DFT results

- Mg2Cd2Hg2Te3S3 (C2): PBEsol vL (polycrystal) 3.458 km/s, speed of sound (shear waves, polycrystal) 1.631 km/s, elastic Debye temperature θD 178.7 K
- Mg2AgPtSb2 (P-4m2): PBEsol vL (polycrystal) 4.123 km/s, speed of sound (shear waves, polycrystal) 2.178 km/s, elastic Debye temperature θD 260.6 K
- GaAlB2Sb4 (Pmm2): SevenNet-l3i5 (machine-learned potential) vL (polycrystal) 4.035 km/s, speed of sound (shear waves, polycrystal) 2.057 km/s, elastic Debye temperature θD 238.8 K
- Sc3OsRuAu (I4/mmm): HSE06 vL (polycrystal) 4.968 km/s, speed of sound (shear waves, polycrystal) 2.758 km/s, elastic Debye temperature θD 354.0 K
- Ir10NiPt (I4/mmm): PBEsol vL (polycrystal) 5.412 km/s, speed of sound (shear waves, polycrystal) 3.081 km/s, elastic Debye temperature θD 424.3 K
- Ge3P4 (P-43m): PET-OMAD-S (machine-learned potential) vL (polycrystal) 5.350 km/s, speed of sound (shear waves, polycrystal) 3.160 km/s, elastic Debye temperature θD 386.1 K
- Na2Li4AcScP4 (C2/m): HSEsol vL (polycrystal) 5.518 km/s, speed of sound (shear waves, polycrystal) 3.451 km/s, elastic Debye temperature θD 432.8 K
- V2MoP3 (R32): PBEsol vL (polycrystal) 7.953 km/s, speed of sound (shear waves, polycrystal) 4.688 km/s, elastic Debye temperature θD 651.7 K
- KLi3TiS4 (P-43m): PET-MAD-S 1.6+D3(BJ) (machine-learned potential) vL (polycrystal) 4.511 km/s, speed of sound (shear waves, polycrystal) 1.953 km/s, elastic Debye temperature θD 225.5 K
- FeCd2Ag (P4/mmm): PBEsol vL (polycrystal) 3.893 km/s, speed of sound (shear waves, polycrystal) 1.790 km/s, elastic Debye temperature θD 235.3 K
- MgYPdCu (F-43m): PET-OMAD-S (machine-learned potential) vL (polycrystal) 4.206 km/s, speed of sound (shear waves, polycrystal) 1.899 km/s, elastic Debye temperature θD 242.5 K
- Sr3Be3SbAs2H3 (R3): HISS+SOC vL (polycrystal) 5.242 km/s, speed of sound (shear waves, polycrystal) 3.277 km/s, elastic Debye temperature θD 417.1 K
- TiRuIrAl (F-43m): PBEsol vL (polycrystal) 6.271 km/s, speed of sound (shear waves, polycrystal) 3.580 km/s, elastic Debye temperature θD 494.4 K
- ordered Hf0.25Zr0.75RuSb (P-43m): PBEsol vL (polycrystal) 4.921 km/s, speed of sound (shear waves, polycrystal) 2.373 km/s, elastic Debye temperature θD 290.3 K
- Ca4NiPt3Ga2 (Cm): PBEsol vL (polycrystal) 4.126 km/s, speed of sound (shear waves, polycrystal) 2.165 km/s, elastic Debye temperature θD 264.6 K
- Nb6PdRh (Pm-3): r2SCAN vL (polycrystal) 5.841 km/s, speed of sound (shear waves, polycrystal) 2.997 km/s, elastic Debye temperature θD 387.5 K
- MgCdZn2TeS3 (Cm): PBEsol vL (polycrystal) 4.505 km/s, speed of sound (shear waves, polycrystal) 2.238 km/s, elastic Debye temperature θD 261.3 K
- ordered Mg0.5Zn0.5Sc (Fm-3m): SevenNet-l3i5 (machine-learned potential) vL (polycrystal) 4.643 km/s, speed of sound (shear waves, polycrystal) 2.159 km/s, elastic Debye temperature θD 263.0 K
- LaFe2Al (R-3m): PBEsol vL (polycrystal) 4.714 km/s, speed of sound (shear waves, polycrystal) 2.440 km/s, elastic Debye temperature θD 306.8 K
- Y3AgAu2Cu3In3 (Imm2): PBEsol vL (polycrystal) 3.811 km/s, speed of sound (shear waves, polycrystal) 1.755 km/s, elastic Debye temperature θD 220.4 K
- Ba2InPO6 (Fm-3m): SevenNet-0 (machine-learned potential) vL (polycrystal) 6.023 km/s, speed of sound (shear waves, polycrystal) 3.450 km/s, elastic Debye temperature θD 486.1 K
- ZrCu2Zn (Fm-3m): PET-OMAD-S (machine-learned potential) vL (polycrystal) 4.585 km/s, speed of sound (shear waves, polycrystal) 2.033 km/s, elastic Debye temperature θD 281.1 K
- ZnSbAs2 (Cm): PBEsol vL (polycrystal) 3.982 km/s, speed of sound (shear waves, polycrystal) 2.072 km/s, elastic Debye temperature θD 247.5 K
- MgV3N (Pm-3m): SevenNet-0 (machine-learned potential) vL (polycrystal) 8.030 km/s, speed of sound (shear waves, polycrystal) 3.612 km/s, elastic Debye temperature θD 524.1 K